Relaxed structures from a DFT study of one Pb atom on free-standing monolayer 1T-HfS2 with two S vacancies, one in each face and as close as they can be

They can include metastable forms and reference structures, such as a clean host or a free molecule. Learned potentials proposed many of the starting structures, and made any amorphous part.

A slab (Hf16PbS30), relaxed in r2SCAN+rVV10:
47
Lattice="14.5334 0 0 -7.2667 12.5863 0 0 0 17" pbc="T T F"
S 0.881 2.58 6.6
S 11.781 2.624 6.613
S 4.628 2.675 6.567
S -0.913 5.774 6.552
S 2.778 5.774 6.556
S 9.961 5.755 6.558
S -2.726 8.914 6.553
S 0.932 8.933 6.581
S 8.16 8.897 6.614
S -4.595 12.064 6.601
S -0.88 12.111 6.557
S 8.192 2.622 6.677
S 6.364 5.789 6.676
S 4.569 8.99 6.712
S 2.801 12.054 6.714
Hf 2.867 1.659 7.854
Hf -2.762 4.809 8.026
Hf 0.935 4.789 7.98
Hf -4.486 7.795 8.027
Hf 2.686 7.806 8.035
Hf -0.909 7.87 7.968
Hf -2.655 11.007 7.981
Hf 0.834 11.015 8.035
Hf 6.414 1.579 8.129
Hf 9.998 1.603 8.109
Hf -0.949 1.903 8.084
Hf 8.192 4.734 8.132
Hf 4.571 4.771 8.129
Hf 6.384 7.862 8.109
Hf -6.097 10.818 8.085
Hf 4.271 10.859 8.292
S 4.457 0.535 9.439
S 11.983 0.497 9.441
S 2.688 3.598 9.438
S 6.418 10.13 9.441
S 10.027 3.694 9.533
S -0.87 3.777 9.538
S -2.685 6.844 9.498
S 0.883 6.813 9.459
S 8.21 6.842 9.534
S -0.928 9.949 9.459
S -4.435 9.95 9.539
S 8.183 0.512 9.551
S 6.365 3.678 9.563
S 4.532 6.835 9.551
S 2.599 9.895 9.647
Pb 0.401 0.238 10.448

A slab (Hf16PbS30), relaxed in r2SCAN+rVV10:
47
Lattice="14.5334 0 0 -7.2667 12.5863 0 0 0 17" pbc="T T F"
S 0.874 2.601 6.471
S 4.662 2.686 6.521
S 11.763 2.616 6.602
S -0.956 5.752 6.594
S 2.766 5.759 6.564
S -2.763 8.881 6.644
S 0.904 8.905 6.629
S -4.63 12.011 6.569
S -0.918 12.075 6.603
S 8.199 2.608 6.713
S 9.967 5.748 6.656
S 6.402 5.785 6.698
S 8.155 8.884 6.664
S 4.559 8.956 6.737
S 2.78 12.02 6.724
Hf 2.824 1.623 7.702
Hf -0.943 1.693 7.91
Hf 0.913 4.753 7.933
Hf -0.919 7.849 8.049
Hf -2.703 10.996 8.031
Hf 6.382 1.567 8.126
Hf 9.98 1.554 8.144
Hf 4.592 4.736 8.075
Hf 11.775 4.733 8.081
Hf 2.69 7.796 8.066
Hf 10.029 7.787 8.135
Hf -6.252 10.84 8.056
Hf 0.836 10.995 8.073
Hf 8.192 4.701 8.203
Hf 6.341 7.829 8.176
Hf 4.333 10.878 8.306
S 11.997 0.513 9.434
S 4.389 0.559 9.414
S 2.687 3.57 9.417
S -0.797 3.568 9.519
S 0.89 6.749 9.472
S -0.947 9.953 9.51
S 6.416 10.074 9.503
S 8.167 0.508 9.572
S 10.045 3.647 9.588
S 6.332 3.653 9.585
S -2.687 6.8 9.56
S 4.519 6.791 9.571
S 8.189 6.817 9.599
S -4.553 10.027 9.561
S 2.628 9.894 9.653
Pb 1.115 1.587 10.529

A slab (Hf16PbS30, net moment 2 μB), relaxed in r2SCAN+rVV10:
47
Lattice="14.5334 0 0 -7.2667 12.5863 0 0 0 17" pbc="T T F"
S 0.891 2.546 6.51
S 11.722 2.61 6.525
S 4.633 2.678 6.534
S -0.947 5.74 6.542
S -2.771 8.9 6.542
S 8.118 8.851 6.526
S -4.619 12.089 6.511
S 8.168 2.632 6.647
S 9.954 5.749 6.603
S 2.757 5.759 6.572
S 6.361 5.762 6.648
S 0.902 8.914 6.561
S 4.556 8.954 6.629
S -0.903 12.098 6.571
S 2.763 12.058 6.629
Hf 2.882 1.667 7.815
Hf 13.538 1.696 7.835
Hf 8.235 10.88 7.837
Hf 0.898 4.738 7.947
Hf -2.716 10.999 7.947
Hf 11.768 4.752 8.033
Hf 2.68 7.828 8.013
Hf 9.997 7.819 8.033
Hf -0.934 7.854 7.972
Hf 0.851 10.997 8.012
Hf 6.4 1.567 8.104
Hf 9.948 1.588 8.067
Hf 8.175 4.722 8.149
Hf 4.555 4.763 8.104
Hf 6.347 7.825 8.069
Hf 4.37 10.916 8.128
S 4.427 0.524 9.409
S -0.876 3.554 9.411
S 2.665 3.576 9.41
S 0.867 6.776 9.435
S -0.967 9.953 9.435
S -4.629 10.054 9.411
S 8.165 0.489 9.524
S 11.934 0.519 9.457
S 6.339 3.662 9.542
S 10.02 3.655 9.531
S -2.726 6.82 9.482
S 4.503 6.83 9.525
S 8.174 6.853 9.532
S 2.672 9.936 9.535
S 6.414 10.08 9.459
Pb 7.24 12.575 10.49
